{"formula": "Sr3Hg2Mg2P4", "sg": "P-3m1", "xc": "OFR2", "ΔHf [eV per atom]": -0.80}
{"formula": "rhombohedral Ta2W3Ru2", "sg": "R-3m, #166", "xc": "DFT-LDA", "ΔHf [eV per atom]": -0.02}
{"formula": "rhombohedral MgZn4SSe4", "sg": "R3m, #160", "xc": "DFT (r2SCAN)", "ΔHf [eV per atom]": -0.98}
{"formula": "trigonal TiSn3S3Se5", "sg": "P3m1, #156", "xc": "DFT-LDA", "remark": "doubtful: it includes the strain energy of another functional's geometry", "ΔHf [eV per atom]": -0.54}
{"formula": "rhombohedral BeCuP", "sg": "R-3m, #166", "xc": "DFT (PBEsol)", "ΔHf [eV per atom]": -0.19}
{"formula": "hexagonal HfZrCTe", "sg": "P-6m2, #187", "xc": "DFT (r2SCAN)", "ΔHf [eV per atom]": -1.03}
{"formula": "K2AlF6", "sg": "P-3m1", "xc": "WC", "ΔHf [eV per atom]": -3.07}
{"formula": "trigonal Cs3ClBr2", "sg": "P-3m1, #164", "xc": "WC", "ΔHf [eV per atom]": -1.94}